First-principles data

## NiSc$_{3}$O$_{6}$ (space group P$\bar{1}$)
HSE06 results
theoretical minimum direct energy gap: 2.48 eV
density: 4.32 g cm⁻³

## orthorhombic SrCuO$_{2}$
r2SCAN+U results
shear modulus of elasticity: 48 GPa
Young's modulus (Y): 125 GPa

## Sc$_{3}$BSe$_{6}$ (space group C2/m)
r2SCAN+rVV10 results
heat of formation: -1.38 eV atom⁻¹

## LaMnHfO$_{5}$ (space group Pbam)
r2SCAN+U results
density: 7.09 g cm⁻³
formation energy with respect to competing phases: 64 meV atom⁻¹

## Hf$_{6}$CrMn$_{3}$Ga$_{2}$N$_{2}$ (space group R$\bar{3}$m), double counting: fixed, bands: r2scan, kelvin: 600
r2SCAN+DMFT at 600 K with a fixed double counting results
magnetic-ion PDOS normalized to the total DOS at the poorer DMFT gap edge (0 when the gap is absent or determined by a wide band): 0.00 %

## Mn$_{3}$Ir$_{2}$Al (space group Fd$\bar{3}$m), (311) surface plane
r²SCAN results
γ$_{surf}$: 1.92 J/m²

## Li10MnFe6(AsO4)(PO4)7 (space group P1)
r2SCAN+U results
remark: the magnetic order is undecided
largest site-resolved magnetic moment: 4.13 Bohr magnetons
saturation magnetization: 0.10 T
E(lowest non-FM order) − E(FM): -10 meV per magnetic atom

## ScWGe2 (space group Pnma)
r²SCAN results
average volume per atom: 17.3 Å³/atom

## orthorhombic perovskite lanthanum vanadite
r2SCAN+U results
density: 6.50 g cm⁻³
formation energy with respect to competing phases: -62 meV atom⁻¹

## Ba$_{5}$CuC$_{2}$O$_{2}$ (space group C2/m)
r²SCAN results
average volume per atom: 27.5 Å³/atom

## MgZnBeO$_{3}$ (space group C2/c)
r²SCAN results
density: 4.04 g cm⁻³
formation energy with respect to competing phases: 98 meV atom⁻¹
cohesive energy per atom: 5.01 eV atom⁻¹

## Cs$_{3}$RbPb$_{2}$Sn$_{2}$ (space group Ibca)
r2SCAN+rVV10 results
shear modulus of elasticity: 7 GPa
Young's modulus (Y): 18 GPa

## ScCr$_{2}$As$_{2}$ (space group P$\bar{3}$m1)
r2SCAN+rVV10 results
density: 5.74 g cm⁻³
formation energy with respect to competing phases: 62 meV atom⁻¹
cohesive energy per atom: 4.31 eV atom⁻¹
density of states at the Fermi level: 0.20 per eV per atom

## CaFeRuO$_{4}$ (space group P2$_{1}$/c)
r2SCAN+U results
largest site-resolved magnetic moment: 3.89 Bohr magnetons
saturation magnetization: 0.00 T
E(lowest non-FM order) − E(FM): -32 meV per magnetic atom

## NbSbO$_{4}$ (space group P2$_{1}$/c)
G0W0 with the Bethe-Salpeter equation (from r2SCAN) results
theoretical G0W0+BSE optical gap: 3.83 eV
lowest direct exciton energy (G0W0+BSE): 3.87 eV
theoretical exciton binding energy included in the optical gap: 0.31 eV
experiment: NbSbO4 (Pna21): band gap = 3.12 eV (powder)

## ZnCo$_{2}$HfO$_{6}$ (space group Pna2$_{1}$), no spin
r2SCAN+U results
density: 7.47 g cm⁻³

## Mg$_{2}$Ga$_{2}$O$_{3}$ (space group P6$_{3}$/mmc)
r²SCAN results
density: 4.55 g cm⁻³
formation energy with respect to competing phases: 273 meV atom⁻¹
cohesive energy per atom: 4.46 eV atom⁻¹
density of states at the Fermi level: 0.16 per eV per atom

## HfMn$_{7}$Co$_{16}$Si$_{8}$ (space group Fm$\bar{3}$m)
r²SCAN results
largest site-resolved magnetic moment: 3.18 Bohr magnetons
saturation magnetization: 1.21 T
magnitude of the spin polarization at the Fermi level: 100 %
E(lowest non-FM order) − E(FM): 52 meV per magnetic atom

## Ta$_{3}$Fe$_{3}$BiSb$_{2}$ (space group P3m1), (10$\bar{1}$2) surface plane, no spin
r²SCAN results
remark: may be polar
γ$_{surf}$: 2.13 J/m²

## TiGe$_{2}$N$_{4}$ (space group Pnma)
r2SCAN+rVV10 results
density: 4.89 g cm⁻³
formation energy with respect to competing phases: 58 meV atom⁻¹
cohesive energy per atom: 5.29 eV atom⁻¹

## Ti4Cr2AlSn (space group P-4m2)
r²SCAN results
shear modulus of elasticity: 59 GPa
Young's modulus (Y): 149 GPa

## AgMnSbO4F2 (space group P-1)
r2SCAN+U+rVV10 results
heat of formation: -1.74 eV atom⁻¹

## Mo$_{3}$Mn (space group Fm$\bar{3}$m), (331) surface plane
r²SCAN results
workfunction: 4.29 eV

## MgAl$_{2}$TiO$_{6}$ (space group P1)
r²SCAN results
theoretical band gap E$_{g}$: 3.42 eV